Computed values

Compound  Symmetry  Case  Functional  Remark  Result  expt.
MgHg4STe4  Imm2  neutral S-on-Te antisite (S_Te) (site 1 of 4), 50-atom cell, chemical potentials of the pure elements  SCAN+rVV10  doubtful: it includes the strain energy of another functional's geometry  defect formation energy 0.2 eV  -
Li2TlAsSeS3  Cm  -  MS-PBEl  -  harmonic mean of the directional hole effective masses 0.525 m_e; enthalpy of mixing ΔH_mix from the I-42m end members Li2TlAsS4 and Li2TlAsSe4 0.905 meV per atom  -
SbAt3  R-3  sheet, 2 layers  r2SCAN+D3(BJ)  -  energy of cleavage 0.2 J m⁻²  -
AlSb  Cm  (010) surface, 9.6 Å film  GGA-PBEsol  -  surface energy σ 0.4 J m⁻²  -
monoclinic tungsten trioxide  P21/c  -  vdW-DF-cx  doubtful: it includes the strain energy of another functional's geometry  ΔE_f -2.2 eV/atom  formation enthalpy -201.45 kcal/mol (298 K, yellow form)
ZrSb(010) surface  Cmcm  15.6-Å-thick slab  r2SCAN+SOC  doubtful: it includes the strain energy of another functional's geometry  surface energy σ 0.9 J m⁻²  -
MgCuAs  P3m1  (11-20) surface, 4.1 Å film  r²SCAN  -  EA 3.8 eV  -
Zr3IrN  Cmcm  Nb substituting for Zr (15-fold site), 1 in 18  r2SCAN+SOC  doubtful: it includes the strain energy of another functional's geometry  substitutional energy 0.9 eV  -
ordered Ba0.25Ca0.75Se(110) surface  P4/mmm  6.1-Å-thick slab  HSEsol  -  IP 4.9 eV  -
InAl3P3Sb  R3m  (11-20) surface, 4.1 Å film  GGA-PBEsol  -  EA 3.8 eV  -
delta-Pd2Al3  P-3m1  Pd-site Pb (Pb_Pd), 5.56% Pb doping  HISS  -  near-Fermi-level density of states (DOS, window half-width ≈ 0.4 eV) 0.168 states/eV per atom  -
CaRhGa3(100) surface  I4mm  12.6-Å-thick slab  PET-OMat-S (machine-learned potential)  -  surface energy σ 0.8 J m⁻²  -